{"formula": "CuAgAl2Se4", "sg": "I-4", "case": "(001) in-plane biaxial strain of +2%, no out-of-plane cell relaxation", "xc": "PBE+D3(BJ)", "calculated band gap [eV]": 0.78}
{"formula": "diamond-cubic Ge", "sg": "Fd-3m", "case": "at 2.5 GPa", "xc": "PBEsol", "calculated band gap [eV]": 0.00}
{"formula": "Cs2HfCl3I3", "sg": "R3m", "xc": "PBE", "energy of formation [eV per atom]": -1.74}
{"formula": "ZrPtSe2Te2", "case": "sheet", "xc": "LDA", "mean distance to the nearest neighbour [Å]": 2.584, "height between the outermost atoms [Å]": 3.607, "lattice constant a [Å]": 3.784, "lattice constant b [Å]": 6.190, "mean distance from the Pt site to its 6 nearest neighbours [Å]": 2.626}
{"formula": "Ge7C", "sg": "P3m1", "xc": "GFN1-xTB (tight binding)", "volume [Å³ per atom]": 21.5}
{"formula": "YSc2N3", "sg": "I4/mmm", "case": "+1.6% isotropic strain within the (001) plane", "xc": "r²SCAN", "volume [Å³ per atom]": 12.9}
{"formula": "LaScTa2S8", "sg": "Cm", "xc": "MACE-MPA-0 (machine-learned potential)", "remark": "without LO-TO splitting", "top optical phonon [cm⁻¹]": 437}
{"formula": "ZrSiO4", "sg": "F-43m", "case": "-0.5% isotropic strain within the (110) plane", "xc": "rigid-ion Morse (force field)", "energy relative to the unstrained cell [meV/atom]": 0.415, "mean in-plane stress, positive in tension [GPa]": -0.543}
{"formula": "PbMg3Se2Te2", "sg": "Pm", "xc": "PBE", "mean distance from the Mg site to its 4 nearest neighbours [Å]": 2.725}
{"formula": "Na3CuBr4", "sg": "P-43m", "xc": "MACE-MPA-0 (machine-learned potential)", "volume [Å³ per atom]": 32.7}
{"formula": "Ta3WC2N2", "sg": "Cm", "case": "+1.2% isotropic strain within the (100) plane", "xc": "TPSS", "density of states within about 0.2 eV of the Fermi level [states/eV per atom]": 0.401}
{"formula": "SmPd2Ga2", "sg": "I4/mmm", "case": "+2% isotropic strain within the (110) plane", "xc": "LDA (VWN)", "density of states within about 0.2 eV of the Fermi level [states/eV per atom]": 2.373, "spin polarisation near the Fermi level [%]": 78.57, "largest spin moment on one atom [μB]": 5.606}